{"formula": "amorphous SiO2 with 4.1 Si-CH3 per nm²", "case": "C atom (in a molecule with no bond to the surface; bonded to H and 2 C; one of 4 alike) of intact adsorbed benzotriazole, coverage 0.69 per nm²", "xc": "r²SCAN ΔSCF on r²SCAN+rVV10 geometries", "remark": "its lab check passed, but had no case like this; one small patch, and a learned potential made the glass", "carbon 1s ionisation energy referred to the adsorbate-free surface's vacuum level after calibration against a single measured line [eV]": 289.31}